MoTa2 [P-3m1] / rev-vdW-DF2 (remark: doubtful: it includes the strain energy of another functional's geometry) / ΔH_f -0.11 eV/atom
Pd2CaPAs [I4mm] / DFT-HSE06 / computed energy gap 0.00 eV
Si2S3O [C2], +1% biaxial strain in the (010) plane / PET-OMAD-S (machine-learned potential) (remark: without LO-TO splitting) / highest Γ-point phonon frequency 938 cm^-1
KSrI3 [Cmcm] / DFT (LDA) / computed energy gap 3.46 eV
SnNi2MnN [P4/mmm] / PBEsol+SOC / magnetization M 0.45 μB/atom
CsIF [I4/mmm] / DD-RSH-CAM / computed smallest valence-to-conduction band gap at the same k-point 4.820 eV
TiTa3Zr4Ge4 [I-42m] / DFT-HSE06 / volume per atom 18.4 Å^3/atom
IrCeSi3 [I4mm] / DFT-r2SCAN (remark: doubtful) / magnetization M 0.17 μB/atom
LaIrGa3 [I4mm] / MACE-MPA-0 (machine-learned potential) / elastic tensor component C44 32.83 GPa / Poisson's ratio (Hill) 0.342 / isotropic aggregate V_P 3.540 km/s / polycrystalline transverse sound velocity 1.735 km/s / elastic Debye temperature θ_D 212.2 K
Ga4SiGeTe2 [I-4] / GLLB-SC (remark: doubtful) / electron effective mass m* 0.15 m_0
CuLa2LiO2S2 [P-4m2], +1.6% biaxial strain in the (100) plane / DFT-r2SCAN / E_strain 4.319 meV/atom / ⟨σ_∥⟩ (tension positive) 2.466 GPa
ordered Mg0.8Zn0.2O [R-3m] / DD-PBE0 / computed smallest valence-to-conduction band gap at the same k-point 6.439 eV
FeLaRa2O6 [Fm-3m] / DFT-r2SCAN (remark: not the ground state; without LO-TO splitting) / highest Γ-point phonon frequency 679 cm^-1
LuCoZn [Imma] / PBEsol+U / DOS within ~0.2 eV of E_F 0.648 states/eV per atom
Al3Cu6MoTa2 [Cmmm] / HSEsol+SOC / volume per atom 13.3 Å^3/atom
YB2 [I4/mmm] / OFR2 / ΔH_f 0.24 eV/atom
AlCsSe3 [Cc], -0.8% biaxial strain in the (001) plane / PET-OMAD-S (machine-learned potential) / min. optical phonon freq. at Γ (imag. as negative) 24.95 cm^-1
Ti2Zn2InGa [P-6m2] / rVV10 (remark: doubtful: it includes the strain energy of another functional's geometry) / ΔH_f -0.14 eV/atom
PdKCsGe2 [P-6m2], +2% biaxial strain in the (10-10) plane, other dimensions held / DFT-PBEsol / E_strain 8.557 meV/atom / ⟨σ_∥⟩ (tension positive) 1.576 GPa
CdCaK2Sb2 [P-4m2], +2.4% uniaxial strain along [100] / DD-r2SCANH / computed smallest valence-to-conduction band gap at the same k-point 1.585 eV
BaMgPF [P4/nmm] / DFT-r2SCAN (remark: without LO-TO splitting) / highest Γ-point phonon frequency 375 cm^-1
Na2K2OSe [P4mm] / DFT-r2SCAN / computed energy gap 2.38 eV
CuF3 [C2/m], -2.4% biaxial strain in the (001) plane / HSE06+D3(BJ) / volume per atom 11.8 Å^3/atom
VYOSe2 [C2/m], at 10 GPa / DFT-r2SCAN / a-axis length 11.29 Å / cell parameter along the b axis 3.606 Å / c-axis length 8.103 Å / density 6.324 g/cm^3 / ⟨d_NN⟩ 2.275 Å / shortest V–neighbor distance in the first coordination shell 1.964 Å